Relaxed structures from a DFT study of interstitial Pd in In3AlAs4 (P-43m)

They can include metastable forms and reference structures, such as a clean host or a free molecule. Learned potentials proposed many of the starting structures, and made any amorphous part.

A periodic cell (Al6As24In18Pd, charge +2), relaxed in HSE06 with forces of up to 0.21 eV/Å left:
49
Lattice="-5.9727 -5.9727 5.9727 -5.9727 5.9727 5.9727 -5.9727 0 -11.9455" pbc="T T T"
As -7.428 1.39 -7.428
In -8.876 -2.799 -6.062
Al -11.962 0.008 -5.953
In -8.987 2.942 -6.03
Al -5.998 0.053 -5.947
As -10.63 -4.517 -4.628
As -10.489 1.411 -4.55
As -13.344 -1.467 -4.54
As -7.356 -1.403 -4.507
As -4.562 1.486 -4.548
In -11.839 3.046 -3.064
In -8.929 0.022 -2.992
In -3.026 0 -3.007
In -11.968 -2.964 -2.896
In -5.879 2.957 -2.818
As -13.353 1.447 -1.502
As -10.469 -1.411 -1.446
As -4.55 -1.416 -1.43
As -7.426 1.438 -1.396
As -10.542 4.564 -1.387
In -8.953 -2.955 0.024
Al -11.851 0.013 0.025
Al -5.973 -0.002 0.011
In -8.946 3.009 0.031
Pd -14.506 0.565 0.588
As -13.306 -1.517 1.349
As -7.381 -1.438 1.449
As -4.552 1.436 1.423
As -7.405 4.562 1.446
As -10.481 1.446 1.457
In -3.008 -0.009 2.942
In -5.987 -3.027 2.981
In -8.91 0.011 2.986
In -11.918 2.979 3
In -5.982 2.98 2.975
In -14.752 -0.124 3.182
As -7.445 -4.544 4.518
As -4.598 -1.41 4.512
As -10.469 -1.365 4.584
As -7.389 1.44 4.554
As -13.317 1.468 4.613
In -8.972 2.982 5.942
Al -6.048 5.925 5.894
In -8.959 -2.993 5.981
Al -11.923 0.013 6.031
As -10.485 1.444 7.415
As -7.419 4.521 7.402
In -8.956 -0.023 8.916
As -10.512 -1.434 10.487

A periodic cell (Al6As24In18Pd, charge +1, net moment 1 μB), relaxed in HSE06 with forces of up to 0.14 eV/Å left:
49
Lattice="-5.9727 -5.9727 5.9727 -5.9727 5.9727 5.9727 -5.9727 0 -11.9455" pbc="T T T"
As -7.415 1.408 -7.426
In -8.903 -2.84 -6.055
Al -5.989 0.044 -5.951
In -8.966 2.952 -6
As -10.611 -4.522 -4.564
As -13.354 -1.454 -4.543
As -7.375 -1.404 -4.519
As -10.502 1.419 -4.547
As -4.544 1.456 -4.536
In -11.861 3.068 -3.063
In -8.944 0.016 -2.987
In -3.005 -0.013 -3.002
In -11.956 -2.944 -2.91
In -5.879 2.956 -2.855
As -13.327 1.463 -1.531
As -16.469 -1.421 -1.438
As -10.48 -1.408 -1.421
As -4.551 -1.425 -1.434
As -7.413 1.431 -1.407
As -10.53 4.552 -1.385
In -8.954 -2.968 0.024
Al -11.906 0.013 0.017
Al -5.971 -0.004 0.01
Al -0.045 -0.01 -0.046
In -8.944 2.99 0.026
Pd -14.465 0.542 0.56
As -13.302 -1.547 1.416
As -7.39 -1.431 1.445
As -1.451 -1.434 1.408
As -10.495 1.435 1.447
As -4.546 1.439 1.425
As -7.397 4.547 1.44
In -5.982 -3.008 2.982
In -8.926 0.011 2.987
In -2.997 -0.002 2.953
In -11.934 2.978 2.987
In -5.963 2.991 2.989
In -14.82 -0.089 3.136
As -7.431 -4.544 4.514
As -4.581 -1.405 4.514
As -7.393 1.443 4.546
As -10.472 -1.384 4.581
As -13.339 1.459 4.593
In -8.947 -2.997 5.979
Al -11.933 0.011 6.011
Al -5.989 0.009 5.984
In -8.974 2.98 5.95
As -10.501 1.441 7.411
In -8.947 -0.005 8.922

A periodic cell (Al6As24In18Pd), relaxed in HSE06 with forces of up to 0.12 eV/Å left:
49
Lattice="-5.9727 -5.9727 5.9727 -5.9727 5.9727 5.9727 -5.9727 0 -11.9455" pbc="T T T"
As -7.397 1.43 -7.426
In -9.003 -2.854 -6.048
Al -5.985 0.035 -5.953
In -8.955 2.958 -5.979
As -10.566 -4.539 -4.526
As -7.415 -1.399 -4.546
As -10.52 1.433 -4.541
As -4.537 1.444 -4.527
In -11.932 -2.953 -2.968
In -8.955 0.024 -2.983
In -3.006 -0.026 -2.991
In -11.918 3.068 -3.045
As -4.578 -1.457 -1.459
As -13.316 1.455 -1.549
As -16.46 -1.421 -1.428
As -10.476 -1.436 -1.431
As -7.396 1.428 -1.415
As -10.541 4.507 -1.359
In -8.946 -2.99 0.019
Al -11.899 -0.016 -0.02
Al -5.969 -0.016 -0.002
In -8.932 2.964 0.037
Pd -14.148 0.756 0.739
As -7.399 -1.431 1.439
As -1.452 -1.413 1.385
As -10.489 1.407 1.441
As -4.546 1.436 1.418
As -7.392 4.542 1.443
As -13.332 -1.545 1.452
In -11.991 2.942 2.941
In -5.988 -3.008 2.972
In -8.93 0.005 3.001
In -2.976 0.017 2.955
In -5.95 2.998 2.995
In -11.883 -2.992 3.07
In -14.954 -0.071 3.117
As -7.416 -4.557 4.517
As -4.592 -1.381 4.484
As -7.395 1.452 4.545
As -10.478 -1.406 4.578
As -13.367 1.422 4.578
Al -5.969 -5.957 5.955
In -8.94 -3.005 5.971
Al -11.933 0.007 5.999
Al -5.992 0.016 5.982
In -8.983 2.988 5.951
As -7.397 -1.444 7.393
As -10.503 1.434 7.409
In -8.941 0 8.941

A periodic cell (Al6As24In18Pd, charge +4), relaxed in HSE06:
49
Lattice="-5.9727 -5.9727 5.9727 -5.9727 5.9727 5.9727 -5.9727 0 -11.9455" pbc="T T T"
As -7.399 -1.42 -10.46
As -7.421 1.446 -7.362
In -9.163 -2.907 -6.069
Al -5.982 0.011 -5.956
In -9.027 3.021 -6.011
As -10.522 -4.579 -4.558
As -7.357 -1.566 -4.586
As -13.363 -1.42 -4.521
As -10.51 1.443 -4.521
As -4.56 1.444 -4.54
In -11.975 -3.023 -2.985
In -8.924 -0.026 -3.045
In -2.966 0.048 -2.994
In -11.939 2.991 -2.958
In -5.813 -2.879 -2.834
As -10.407 -1.53 -1.545
As -7.412 1.441 -1.475
As -10.567 4.511 -1.361
As -4.45 -1.329 -1.342
As -13.387 1.408 -1.349
Al -11.779 -0.134 -0.181
In -8.945 -3.04 -0.016
Al -5.998 0.035 0.003
In -8.939 2.993 -0.023
Pd -13.264 1.411 1.348
As -7.428 -1.423 1.392
As -13.33 -1.294 1.384
As -10.57 1.406 1.406
As -4.564 1.451 1.435
As -7.421 4.553 1.432
In -6.019 -2.984 2.965
In -11.899 -2.941 3.024
In -8.961 -0.064 3.025
In -3.002 0.032 2.986
In -6 2.966 2.982
In -15.047 -0.057 3.093
As -4.643 -1.342 4.479
As -13.299 1.403 4.497
As -7.437 1.444 4.541
As -4.599 4.546 4.53
As -7.387 -4.526 4.566
As -10.493 -1.437 4.582
In -8.95 -3.005 5.998
Al -11.904 -0.041 5.997
Al -6.004 0.042 5.998
In -8.931 2.991 6.012
Al -6.009 5.93 5.964
As -10.522 1.462 7.408
In -9.034 -0.059 8.945

A periodic cell (Al6As24In18Pd, charge +3, net moment 1 μB), relaxed in HSE06:
49
Lattice="-5.9727 -5.9727 5.9727 -5.9727 5.9727 5.9727 -5.9727 0 -11.9455" pbc="T T T"
As -7.423 1.386 -7.441
In -8.871 -2.779 -6.04
In -8.994 2.928 -6.031
Al -5.998 0.065 -5.946
As -10.619 -4.574 -4.635
As -13.345 -1.475 -4.56
As -4.557 1.486 -4.551
As -7.349 -1.395 -4.495
As -10.516 1.412 -4.528
In -11.848 3.099 -3.075
In -8.938 0.034 -2.987
In -3.028 -0.004 -3.007
In -11.969 -2.945 -2.902
In -5.861 2.954 -2.818
As -13.348 1.408 -1.498
As -10.463 -1.423 -1.429
As -4.548 -1.41 -1.426
As -7.422 1.441 -1.402
As -10.54 4.563 -1.369
In -8.937 -2.961 0.04
Al -11.81 0.044 0.034
Al -5.975 -0.006 0.007
In -8.927 3.012 0.03
Pd -14.494 0.534 0.55
As -13.324 -1.507 1.347
As -1.469 -1.437 1.421
As -4.56 1.436 1.421
As -7.374 -1.434 1.454
As -10.458 1.462 1.472
As -7.4 4.567 1.451
In -3.025 -0.005 2.944
In -5.988 -3.032 2.981
In -8.903 0.005 2.992
In -11.905 2.985 3.004
In -5.991 2.97 2.967
In -14.795 -0.065 3.197
As -7.447 -4.544 4.511
As -4.6 -1.418 4.522
As -4.543 4.522 4.508
As -10.464 -1.362 4.585
As -7.392 1.444 4.555
As -13.302 1.475 4.615
In -8.983 2.973 5.935
Al -6.064 5.905 5.866
In -8.967 -3.009 5.974
Al -11.92 0.002 6.033
Al -5.996 0.016 5.988
As -10.486 1.443 7.416
In -8.964 -0.047 8.903

A periodic cell (Al6As24In18Pd, charge +2, net moment 2 μB), relaxed in HSE06:
49
Lattice="-5.9727 -5.9727 5.9727 -5.9727 5.9727 5.9727 -5.9727 0 -11.9455" pbc="T T T"
As -7.393 1.385 -7.426
As -10.489 4.519 -7.406
In -8.895 -2.834 -6.007
Al -11.951 -0.002 -5.954
In -8.969 2.913 -5.996
Al -5.973 0.035 -5.937
As -10.588 -4.58 -4.565
As -13.341 -1.482 -4.554
As -7.356 -1.412 -4.495
As -10.518 1.405 -4.512
As -4.532 1.45 -4.526
In -11.867 3.095 -3.054
In -8.938 0.017 -2.972
In -2.997 -0.027 -2.987
In -11.951 -2.933 -2.894
In -5.863 2.943 -2.837
As -13.316 1.402 -1.519
As -10.453 -1.435 -1.395
As -4.53 -1.438 -1.416
As -7.396 1.414 -1.396
As -10.517 4.53 -1.359
Al -11.843 0.024 0.038
Al -5.954 -0.025 0.019
In -8.91 2.973 0.04
In -8.92 -2.992 0.055
Pd -14.434 0.494 0.536
As -13.315 -1.553 1.417
As -1.46 -1.44 1.414
As -4.546 1.424 1.437
As -7.366 -1.445 1.462
As -10.461 1.435 1.476
As -7.387 4.541 1.456
In -5.965 -3.029 2.994
In -8.905 -0.016 3.005
In -2.998 -0.01 2.963
In -11.906 2.975 3.006
In -5.965 2.97 2.992
In -14.862 -0.031 3.173
As -7.417 -4.56 4.52
As -4.565 -1.426 4.531
As -10.455 -1.401 4.595
As -13.306 1.45 4.606
As -7.38 1.425 4.557
Al -6.022 5.922 5.913
In -8.945 -3.034 5.985
Al -11.916 -0.019 6.025
In -8.964 2.952 5.955
As -10.49 1.424 7.419
In -8.951 -0.052 8.913

A periodic cell (Al6As24In18Pd, charge +2), relaxed in DD-RSH-CAM with forces of up to 0.15 eV/Å left:
49
Lattice="-5.9727 -5.9727 5.9727 -5.9727 5.9727 5.9727 -5.9727 0 -11.9455" pbc="T T T"
As -7.427 1.386 -7.425
In -8.879 -2.807 -6.061
Al -11.963 0.007 -5.951
In -8.986 2.943 -6.029
Al -6.001 0.053 -5.945
As -10.627 -4.521 -4.623
As -10.491 1.407 -4.554
As -4.567 1.485 -4.553
As -13.34 -1.466 -4.54
As -7.355 -1.405 -4.51
In -11.84 3.043 -3.065
In -8.928 0.022 -2.994
In -3.026 0.002 -3.008
In -11.965 -2.971 -2.897
In -5.882 2.96 -2.82
As -13.343 1.448 -1.501
As -10.471 -1.41 -1.446
As -4.553 -1.411 -1.427
As -7.424 1.436 -1.393
As -10.55 4.569 -1.384
In -8.953 -2.954 0.022
Al -11.849 0.012 0.022
Al -5.975 -0.002 0.011
In -8.949 3.011 0.028
Pd -14.501 0.562 0.584
As -13.302 -1.513 1.349
As -7.377 -1.437 1.447
As -4.555 1.434 1.419
As -7.402 4.564 1.442
As -10.484 1.444 1.454
In -3.009 -0.01 2.943
In -5.987 -3.03 2.983
In -8.91 0.012 2.985
In -11.918 2.979 3.001
In -5.98 2.981 2.976
In -14.758 -0.123 3.177
As -7.443 -4.548 4.523
As -4.603 -1.407 4.515
As -10.473 -1.359 4.586
As -7.386 1.438 4.558
As -13.317 1.464 4.613
In -8.972 2.984 5.942
Al -6.044 5.928 5.898
In -8.959 -2.991 5.981
Al -11.924 0.015 6.03
As -10.486 1.441 7.413
As -7.415 4.525 7.399
In -8.953 -0.021 8.919
As -10.514 -1.43 10.491

A periodic cell (Al6As24In18Pd, charge +1, net moment 1 μB), relaxed in DD-RSH-CAM:
49
Lattice="-5.9727 -5.9727 5.9727 -5.9727 5.9727 5.9727 -5.9727 0 -11.9455" pbc="T T T"
As -7.413 1.404 -7.423
In -8.91 -2.843 -6.055
In -8.965 2.953 -5.999
Al -5.992 0.043 -5.949
As -10.606 -4.524 -4.56
As -10.504 1.415 -4.552
As -13.351 -1.452 -4.544
As -7.374 -1.406 -4.523
As -4.547 1.453 -4.54
In -11.859 3.066 -3.064
In -8.942 0.016 -2.988
In -3.005 -0.013 -3.002
In -11.955 -2.948 -2.911
In -5.878 2.956 -2.856
As -13.32 1.465 -1.528
As -16.472 -1.416 -1.433
As -10.481 -1.406 -1.42
As -4.553 -1.421 -1.431
As -7.411 1.429 -1.404
As -10.537 4.554 -1.38
In -8.954 -2.968 0.024
Al -11.904 0.011 0.015
Al -5.971 -0.003 0.01
Al -0.042 -0.006 -0.042
In -8.946 2.99 0.025
Pd -14.463 0.539 0.556
As -13.298 -1.543 1.418
As -7.387 -1.43 1.442
As -1.447 -1.431 1.405
As -10.5 1.432 1.444
As -4.55 1.437 1.421
As -7.394 4.549 1.437
In -5.982 -3.009 2.983
In -8.925 0.011 2.986
In -2.997 -0.002 2.952
In -11.934 2.978 2.988
In -5.962 2.992 2.989
In -14.826 -0.089 3.134
As -7.429 -4.548 4.519
As -4.587 -1.399 4.515
As -7.391 1.442 4.549
As -10.474 -1.38 4.584
As -13.339 1.456 4.593
In -8.947 -2.996 5.979
Al -11.934 0.012 6.01
Al -5.99 0.01 5.984
In -8.974 2.981 5.95
As -10.503 1.438 7.408
In -8.946 -0.004 8.924

A periodic cell (Al6As24In18Pd), relaxed in DD-RSH-CAM with forces of up to 0.13 eV/Å left:
49
Lattice="-5.9727 -5.9727 5.9727 -5.9727 5.9727 5.9727 -5.9727 0 -11.9455" pbc="T T T"
As -7.395 1.427 -7.423
In -9.004 -2.856 -6.051
Al -5.987 0.035 -5.952
In -8.953 2.959 -5.977
As -7.414 -1.399 -4.55
As -10.562 -4.539 -4.526
As -10.522 1.43 -4.545
As -4.539 1.44 -4.53
In -11.933 -2.955 -2.97
In -14.912 0.002 -3.002
In -8.955 0.024 -2.984
In -3.006 -0.027 -2.991
In -11.918 3.068 -3.048
As -4.582 -1.456 -1.458
As -13.313 1.459 -1.544
As -16.461 -1.417 -1.423
As -10.479 -1.434 -1.43
As -7.393 1.424 -1.412
As -10.548 4.507 -1.353
In -8.946 -2.991 0.018
Al -11.902 -0.017 -0.021
Al -5.969 -0.017 -0.002
In -8.934 2.963 0.037
Pd -14.144 0.758 0.742
As -7.397 -1.428 1.436
As -1.448 -1.408 1.38
As -10.494 1.403 1.437
As -4.55 1.433 1.415
As -7.389 4.544 1.439
As -13.327 -1.542 1.455
In -11.991 2.942 2.941
In -5.989 -3.008 2.972
In -8.931 0.005 3
In -2.976 0.017 2.954
In -5.948 2.999 2.996
In -11.882 -2.994 3.07
In -14.956 -0.075 3.116
As -7.413 -4.561 4.52
As -4.598 -1.375 4.484
As -7.393 1.451 4.547
As -10.48 -1.403 4.581
As -13.367 1.417 4.578
Al -5.966 -5.954 5.958
In -8.939 -3.006 5.971
Al -11.934 0.008 5.998
Al -5.993 0.016 5.982
In -8.984 2.989 5.951
As -7.395 -1.441 7.391
As -10.505 1.43 7.407

A periodic cell (Al6As24In18Pd, charge +4), relaxed in DD-RSH-CAM with forces of up to 0.11 eV/Å left:
49
Lattice="-5.9727 -5.9727 5.9727 -5.9727 5.9727 5.9727 -5.9727 0 -11.9455" pbc="T T T"
As -7.394 -1.42 -10.459
As -7.423 1.444 -7.358
In -9.159 -2.912 -6.07
Al -5.986 0.007 -5.952
In -9.025 3.025 -6.007
As -10.525 -4.578 -4.555
As -7.363 -1.56 -4.58
As -13.363 -1.419 -4.526
As -10.513 1.443 -4.524
As -4.565 1.443 -4.542
In -11.979 -3.027 -2.986
In -8.926 -0.026 -3.045
In -2.97 0.049 -2.996
In -11.938 2.986 -2.951
In -5.813 -2.881 -2.839
As -10.412 -1.527 -1.543
As -7.407 1.441 -1.475
As -13.389 1.403 -1.354
As -10.563 4.516 -1.359
As -4.453 -1.329 -1.344
Al -11.78 -0.13 -0.178
In -8.947 -3.043 -0.018
Al -5.997 0.033 0
In -8.939 2.987 -0.019
Pd -13.263 1.408 1.347
As -7.426 -1.422 1.39
As -13.329 -1.301 1.382
As -10.565 1.403 1.408
As -4.565 1.449 1.431
As -7.417 4.555 1.432
In -6.016 -2.984 2.964
In -11.9 -2.937 3.022
In -8.963 -0.061 3.02
In -3.003 0.03 2.988
In -5.996 2.967 2.984
In -15.042 -0.058 3.09
As -4.643 -1.343 4.483
As -13.301 1.406 4.5
As -7.435 1.444 4.542
As -4.6 4.549 4.53
As -7.382 -4.53 4.566
As -10.493 -1.433 4.585
In -8.949 -3.006 5.993
Al -11.906 -0.037 5.996
Al -6.004 0.042 5.997
In -8.933 2.995 6.01
Al -6.005 5.931 5.968
As -10.521 1.461 7.405
In -9.029 -0.056 8.947

A periodic cell (Al6As24In18Pd, charge +3, net moment 1 μB), relaxed in DD-RSH-CAM:
49
Lattice="-5.9727 -5.9727 5.9727 -5.9727 5.9727 5.9727 -5.9727 0 -11.9455" pbc="T T T"
As -7.422 1.382 -7.439
In -8.874 -2.788 -6.04
In -8.991 2.93 -6.027
Al -6.001 0.065 -5.945
As -10.616 -4.575 -4.633
As -13.342 -1.473 -4.561
As -4.562 1.486 -4.556
As -7.348 -1.396 -4.498
As -10.518 1.41 -4.531
In -11.85 3.095 -3.074
In -8.938 0.033 -2.989
In -3.029 -0.003 -3.009
In -11.964 -2.951 -2.904
In -5.865 2.958 -2.82
As -13.338 1.41 -1.496
As -10.465 -1.421 -1.429
As -4.552 -1.405 -1.424
As -7.42 1.44 -1.399
As -10.547 4.567 -1.366
In -8.937 -2.96 0.038
Al -11.81 0.043 0.032
Al -5.977 -0.005 0.007
In -8.93 3.014 0.028
Pd -14.491 0.532 0.548
As -13.317 -1.504 1.348
As -1.464 -1.433 1.418
As -4.563 1.433 1.418
As -7.396 4.57 1.447
As -7.37 -1.433 1.452
As -10.461 1.459 1.468
In -3.026 -0.007 2.945
In -5.987 -3.034 2.983
In -8.902 0.006 2.991
In -11.906 2.984 3.005
In -5.989 2.971 2.968
In -14.8 -0.068 3.189
As -7.444 -4.548 4.515
As -4.606 -1.415 4.527
As -4.545 4.525 4.512
As -10.468 -1.356 4.587
As -7.389 1.443 4.559
As -13.303 1.47 4.614
In -8.983 2.975 5.936
Al -6.06 5.909 5.87
In -8.967 -3.007 5.974
Al -11.921 0.004 6.033
Al -5.997 0.016 5.99
As -10.486 1.439 7.414
In -8.958 -0.045 8.908

A periodic cell (Al6As24In18Pd, charge +2, net moment 2 μB), relaxed in DD-RSH-CAM:
49
Lattice="-5.9727 -5.9727 5.9727 -5.9727 5.9727 5.9727 -5.9727 0 -11.9455" pbc="T T T"
As -7.391 1.382 -7.424
As -10.491 4.523 -7.401
In -8.899 -2.838 -6.009
Al -11.952 -0.001 -5.954
In -8.967 2.914 -5.993
Al -5.975 0.035 -5.936
As -10.584 -4.581 -4.564
As -13.338 -1.48 -4.555
As -7.356 -1.412 -4.499
As -10.521 1.402 -4.516
As -4.536 1.448 -4.529
In -11.868 3.094 -3.054
In -8.939 0.016 -2.973
In -2.998 -0.026 -2.988
In -11.947 -2.937 -2.896
In -5.864 2.944 -2.837
As -13.31 1.406 -1.516
As -10.455 -1.432 -1.393
As -4.533 -1.434 -1.413
As -7.394 1.41 -1.394
As -10.522 4.531 -1.353
Al -11.845 0.023 0.037
Al -5.955 -0.025 0.019
In -8.912 2.973 0.039
In -8.919 -2.993 0.053
Pd -14.433 0.491 0.533
As -13.31 -1.55 1.421
As -1.457 -1.436 1.41
As -4.549 1.422 1.434
As -7.363 -1.443 1.459
As -10.466 1.432 1.473
As -7.384 4.543 1.453
In -5.965 -3.03 2.995
In -8.905 -0.015 3.004
In -2.998 -0.01 2.963
In -11.907 2.976 3.006
In -5.964 2.971 2.993
In -14.866 -0.035 3.168
As -7.414 -4.563 4.524
As -4.57 -1.422 4.533
As -10.457 -1.397 4.598
As -13.306 1.445 4.605
As -7.378 1.424 4.559
Al -6.018 5.926 5.916
In -8.944 -3.033 5.985
Al -11.917 -0.019 6.025
In -8.964 2.952 5.955
As -10.492 1.42 7.417
In -8.948 -0.05 8.916
